Simulation summary

MgSnO2 (space group Imma)
functional: r2SCAN+D3(BJ)
mean atomic volume: 16.3 Å^3/atom

ordered AgTa0.5Nb0.5O3 (space group R3, No. 146)
functional: DFT (PBE)
mean atomic volume: 12.5 Å^3/atom

ordered PbS0.5Te0.5 (space group Pmm2, No. 25)
functional: MACE-MPA-0 (machine-learned potential)
mean atomic volume: 32.6 Å^3/atom

RbBiO2 (space group R-3m, No. 166)
functional: MACE-MPA-0 (machine-learned potential)
mean atomic volume: 19.3 Å^3/atom

ordered AgAsS1.5Te1.5 (space group Cm, No. 8), -0.5% (001) biaxial strain
functional: DFT (PBE)
mean atomic volume: 30.5 Å^3/atom

ScBi2FeO6 (space group R3, No. 146), -1% (0001) biaxial strain
functional: DFT (PBE)
mean atomic volume: 13.4 Å^3/atom

Mg3CdZn2O6 (space group P3m1, No. 156)
functional: DFT (PBEsol)
mean atomic volume: 12.5 Å^3/atom

ordered Si3.5Ge1.5C2 (space group R3m, No. 160)
functional: DFT-LDA
mean atomic volume: 13.7 Å^3/atom

Pd8PI (space group P-4, No. 81)
functional: DFT (PBE)
mean atomic volume: 16.6 Å^3/atom

TaAs (space group Fm-3m)
functional: DFT (PBEsol)
mean atomic volume: 17.7 Å^3/atom

NiPt (space group P-6m2, No. 187)
functional: DFT (PBEsol)
mean atomic volume: 13.0 Å^3/atom

ordered Mg0.5Zn0.5O (space group P3m1, No. 156), +1% uniaxial deformation along [0001]
functional: DFT (PBEsol)
mean atomic volume: 11.9 Å^3/atom